First-principles data

Q: What does PBEsol give for a neutral F monovacancy (2-fold site) in monoclinic FeBi2F8 in C2/m, No. 12 (33-atom cell, chemical potentials of the pure elements)?
A: The E_f is 4.27 eV.

Q: What does PET-OMAD-S (machine-learned potential) give for a neutral Se-on-Pt antisite defect (next to 6 Se) in triclinic Sn2Pt2SSe7 in P1, No. 1 (36-atom cell, chemical potentials of the pure elements) (remark: doubtful: it includes the strain energy of another functional's geometry)?
A: The E_f is 1.67 eV.

Q: What does PBEsol+DMFT give for the (100) surface of Zr2FeSi2 in P4/mbm (6.1 Å film)?
A: The highest long-lived on-site d-electron moment in the paramagnetic (PM) phase is 0.271 μB, the maximum instantaneous local moment of a d shell is 1.742 μB and the mass enhancement m*/m is 1.142.

Q: What does r2SCAN give for rhombohedral TaNb2C2 in R-3m, No. 166?
A: The a is 3.152 angstrom and the unit cell dimension c is 22.46 angstrom.

Task: estimate the HSE06 result for the cubic VW (110) surface in Fd-3m, No. 227 (film thickness 8.7 Å).
Answer: workfunction 4.96 eV

Q: What does BEEF-vdW give for a neutral interstitial H atom in tetragonal MgMnAu14 in P4/mmm, No. 123 (32-atom cell, chemical potentials of the pure elements) (remark: doubtful: it includes the strain energy of another functional's geometry)?
A: The E_f is 1.39 eV.

Q: What does MACE-MPA-0 (machine-learned potential) give for rhombohedral Ta2NbCo9 in R-3m, No. 166?
A: The shear modulus (VRH average) is 103.2 GPa, the Young's modulus E in the Hill approximation is 271.0 GPa, the stiffness matrix element C11 is 409.6 GPa, the stiffness matrix element C12 is 184.9 GPa, the stiffness matrix element C13 is 148.5 GPa and the stiffness matrix element C33 is 393.8 GPa.

Q: What does r2SCAN+D3(BJ) give for a substitutional N impurity at the O site (site 2 of 3) in monoclinic GeS2O8 in C2/m, No. 12 (1 out of 24)?
A: The substitutional energy is 5.05 eV.

Task: estimate the r2SCAN result for orthorhombic Na2AgCl3 in Immm, No. 71.
Answer: ΔHf -1.60 eV atom⁻¹

Task: estimate the PBEsol result for cubic TaRhCu4 in F-43m, No. 216.
Answer: bulk modulus B 221 GPa

Q: What does r2SCAN give for tetragonal Sr2Pt4NiGe3 in P-4m2, No. 115?
A: The mean density of states in a window of roughly ±0.4 eV centred on EF is 0.667 states/eV per atom.

Q: What does PBEsol+D3 give for a neutral Al monovacancy in monoclinic InGaAlP3 in Cc, No. 9 (36-atom cell, chemical potentials of the pure elements) (remark: doubtful: it includes the strain energy of another functional's geometry)?
A: The E_f is 4.81 eV.

Task: estimate the r2SCAN result for MgCu4Sn-type MgLaNi4.
Answer: mean density of states in a window of roughly ±0.4 eV centred on EF 0.818 states/eV per atom

Task: estimate the HSE06 result for the monoclinic PtNi2 (100) surface in C2/m, No. 12 (film thickness 3.9 Å).
Answer: mean density of states in a window of roughly ±0.2 eV centred on EF 0.262 states/eV per atom, degree of spin polarisation around EF -9.36 % and max. atomic spin moment ms 1.290 μB

Task: estimate the HSE06 result for a substitutional Zn impurity at the Ga site in hexagonal BaIrGa2 in P63/mmc, No. 194 (1 out of 16).
Answer: substitutional energy 0.63 eV

Q: What does r2SCAN give for tetragonal MgLaRhGe2 in I-4m2, No. 119?
A: The theoretical band gap is 0.00 eV.

Task: estimate the PBEsol result for the (100) surface of RbCaF3 in P4/mbm (12.5 Å film).
Answer: conduction band minimum below the vacuum level 1.53 eV

Task: estimate the PBEsol result for a neutral Fe monovacancy in rhombohedral Fe3CuSb12 in R-3, No. 148 (32-atom simulation cell) (remark: doubtful).
Answer: total magnetic moment per cell 0.000 μB

Q: What does PBEsol give for a substitutional Pd impurity at the Pt site in tetragonal Fe4Co2PtNi in P4/mmm, No. 123 (1 out of 4)?
A: The a is 5.142 angstrom, the unit cell dimension c is 3.480 angstrom, the doped-site bond distance d_avg, averaged over the 12 nearest neighbours is 2.562 angstrom and the volume change per atom is -0.059 %.

Q: What does r2SCAN give for a neutral Os vacancy in Cs2OsCl6 in Fm-3m (36-atom cell)?
A: The mean density of states in a window of roughly ±0.4 eV centred on EF is 0.525 states/eV per atom, the degree of spin polarisation around EF is 0.66 %, the total magnetic moment per cell is 8.002 μB and the max. atomic spin moment ms is 2.094 μB.

Q: What does r2SCAN give for the hexagonal TiNiSi (10-10) surface in P-62m, No. 189 (film thickness 15.7 Å)?
A: The theoretical band gap is 0.00 eV.

Q: What does HSE12 give for the (110) surface of Nb4Mo in I4/m (5.1 Å film)?
A: The workfunction is 3.86 eV.

Q: What does PET-OMat-S (machine-learned potential) give for monoclinic Ta7VCr2Rh2 in Cm, No. 8?
A: The shear modulus (VRH average) is 72.18 GPa, the Young's modulus E in the Hill approximation is 194.4 GPa, the max. Γ phonon freq. (computed cell) is 247.3 cm^-1, the enthalpy of mixing ΔH_mix from the Cmmm end members V4CrRh and Ta4CrRh is 20.69 meV per atom, the Poisson's ratio (Voigt–Reuss–Hill average) is 0.346 and the longitudinal wave speed cL in a polycrystal is 4.688 km/s.

Q: What does PBEsol give for tetragonal YNi4Sn6 in I-42m, No. 121?
A: The bulk modulus B is 99 GPa.